DFT results

## rhombohedral Nd-La compound NdLa (R-3m, rhombohedral), biaxially strained by -1.5% in the (0001) plane
PBE results
lattice constant a: 3.627 Å
lattice constant c: 18.25 Å
density: 6.785 g/cm³
mean distance to the nearest neighbour: 3.627 Å
shortest distance from La to its first shell of neighbours: 3.627 Å
longest distance from La to its first shell of neighbours: 3.693 Å

## stannic sulfide, nanosheet, +3% in-plane biaxial strain
PBEsol+D3(BJ) results
lowest optical phonon at the zone centre (negative if imaginary): 196.2 cm⁻¹

## rhombohedral B5P3As2 (R3m, rhombohedral)
LDA results
volume: 12.1 Å³ per atom

## cubic ordered Si0.5Sn0.5 (Fm-3m, cubic)
r²SCAN results
volume: 22.2 Å³ per atom